Computed values

Calculations on the neutral oxygen interstitial in hexagonal Ta3AlB8 (P6/mmm) (48-atom cell) with SG4 yield a density of states within about 0.4 eV of the Fermi level of 0.231 states/eV per atom.

Calculations on rhombohedral Y2CSe (R-3m) with DFT-LDA yield a density of states within about 0.4 eV of the Fermi level of 0.132 states/eV per atom.